At the r2SCAN with HSE06 band edges level, C_{Ti} in macedonite (lead titanate) shows a zero-phonon energy for electron capture at a centre of charge +2 of 2.64 eV, a lattice reorganization energy λ (e⁻ capture, initial q = +2) of 1.02 eV, an avg. phonon energy (e⁻ capture at q = +2) of 50 meV, a Huang–Rhys factor (lower bound) for electron capture in the +2 charge state of 20.2, a classical ΔE_b for nonradiative electron capture at charge +2 of 0.65 eV and an emission bandwidth at 300 K for electron capture by a center of charge +2 of 0.62 eV. At the r2SCAN+rVV10 with HSE06 band edges level, As_{Mo} in 2H-molybdenum diselenide (remark: this method missed its lab check on levels) shows a zero-phonon energy for electron capture at a centre of charge 0 of 0.78 eV, a lattice reorganization energy λ (e⁻ capture, initial q = 0) of 0.03 eV and an emission bandwidth at 300 K for electron capture by a center of charge 0 of 0.09 eV. At the DD-RSH-CAM level, C_{Ge} in ordered GeSe₀.₇₅S₀.₂₅ in P-1 (ordered compound, not a random alloy, Wyckoff site 2i, 3 × Se at d_avg = 2.55 Å) shows a zero-phonon energy for electron capture at a centre of charge +1 of 0.80 eV, a lattice reorganization energy λ (e⁻ capture, initial q = +1) of 0.39 eV, an avg. phonon energy (e⁻ capture at q = +1) of 19 meV, a Huang–Rhys factor (lower bound) for electron capture in the +1 charge state of 19.8, a classical ΔE_b for nonradiative electron capture at charge +1 of 0.11 eV and an emission peak energy for radiative electron capture in charge state +1 of 0.41 eV. According to r2SCAN with HSE06 band edges + a polaron self-interaction correction, Hf_{Sc} in ordered Sc₀.₁₂₅Al₀.₈₇₅N in Cm (ordered phase of the alloy) (remark: this method missed its lab check on levels) has a zero-phonon line (ZPL) for hole capture at q = 0 of 4.80 eV, a reorganization energy for hole capture by the q = 0 defect of 0.69 eV, an avg. phonon energy (h⁺ capture at q = 0) of 80 meV, a lower-bound Huang-Rhys factor for capture of a hole by the defect with charge 0 of 8.5, a crossing-point barrier for nonradiative multiphonon hole capture by the center in charge state 0 of 6.18 eV and a 300 K emission peak width (FWHM) for capture of a VBM hole by the 0 charge state of 0.58 eV.